At the PBEsol level, W in Pm-3n shows an electronic DOS in a window of about ±0.4 eV centered on the Fermi energy of 0.441 states/eV per atom.
According to PBEsol, Zr₄CoNi in I422 has an electronic DOS in a window of about ±0.4 eV centered on the Fermi energy of 1.171 states/eV per atom.
At the HSEsol level, K₂AuBr₄ in P4/mmm (remark: doubtful: a missing or small moment may come from starting with too little spin, or none) shows an electronic DOS in a window of about ±0.4 eV centered on the Fermi energy of 0.271 states/eV per atom.
According to PBEsol, TiRu₃O₈ in Immm has an electronic DOS in a window of about ±0.4 eV centered on the Fermi energy of 0.571 states/eV per atom.
According to LDA, Ti4S5Te3 in P3m1 (+2.4% uniaxial strain along [11-20]) has an electronic DOS in a window of about ±0.4 eV centered on the Fermi energy of 0.558 states/eV per atom, an energy relative to the unstrained structure of 3.472 meV atom⁻¹ and a longitudinal stress in uniaxial tension (+) or compression (−) of 2.200 GPa.
At the PBEsol level, Y₅C in C2/m shows an electronic DOS in a window of about ±0.4 eV centered on the Fermi energy of 1.168 states/eV per atom.
At the mBEEF level, Ge₁₃C in I-4m2 shows an electronic DOS in a window of about ±0.4 eV centered on the Fermi energy of 0.066 states/eV per atom.
At the PBEsol level, WInO₄ in P2₁/c shows an electronic DOS in a window of about ±0.4 eV centered on the Fermi energy of 0.401 states/eV per atom, an arithmetic mean of the Voigt and Reuss shear moduli of 78.02 GPa, a Hill Young's modulus E_H of 204.8 GPa, a Poisson's ratio (Hill) of 0.313, a longitudinal sound velocity v_l (polycrystalline) of 5.872 km s⁻¹ and a transverse acoustic velocity v_T in polycrystalline form of 3.065 km s⁻¹.
According to r²SCAN+D3(BJ), TaNb3Se2 in P4mm has an electronic DOS in a window of about ±0.4 eV centered on the Fermi energy of 0.534 states/eV per atom, a largest normal-mode wavenumber at the simulation cell's Brillouin-zone center of 253.9 cm⁻¹ and an excess enthalpy over a mechanical mixture of P4/nmm Ta₂Se and P4/nmm Nb₂Se of -20.74 meV atom⁻¹.
At the r²SCAN+SOC level, Sc2Au2CdCu in I4/mmm shows an electronic DOS in a window of about ±0.4 eV centered on the Fermi energy of 0.295 states/eV per atom.
According to HSE06, Sc₃HfTi₂P₆ in C2/m has an electronic DOS in a window of about ±0.4 eV centered on the Fermi energy of 0.357 states/eV per atom.
According to AM05, AgAuAl₂ in P4mm has an electronic DOS in a window of about ±0.4 eV centered on the Fermi energy of 0.269 states/eV per atom.
At the r2SCAN level, Cd7Se2Te5 in C2/m shows an electronic DOS in a window of about ±0.4 eV centered on the Fermi energy of 0.247 states/eV per atom.
At the r²SCAN+D3(BJ) level, La6Sb3Se2S in C2/m shows an electronic DOS in a window of about ±0.4 eV centered on the Fermi energy of 0.441 states/eV per atom and an excess enthalpy over a mechanical mixture of P4/mmm La₂SbSe and P4/mmm La₂SbS of -0.952 meV atom⁻¹.
At the PBEsol level, TiNi3Pt in Cm shows an electronic DOS in a window of about ±0.4 eV centered on the Fermi energy of 1.238 states/eV per atom, an arithmetic mean of the Voigt and Reuss shear moduli of 78.84 GPa, a Hill Young's modulus E_H of 211.8 GPa, a largest normal-mode wavenumber at the simulation cell's Brillouin-zone center of 245.1 cm⁻¹, an excess enthalpy over a mechanical mixture of I4/m TiNi₄ and I4/m TiPt₄ of -45.00 meV atom⁻¹ and a Poisson's ratio (Hill) of 0.343.
At the r2SCAN level, Sc₆As₂PSe₃ in C2/m ([100] axis strained by +2.4%, remaining dimensions unchanged) shows an electronic DOS in a window of about ±0.4 eV centered on the Fermi energy of 0.417 states/eV per atom, an energy relative to the unstrained structure of 6.256 meV atom⁻¹ and a longitudinal stress in uniaxial tension (+) or compression (−) of 4.035 GPa.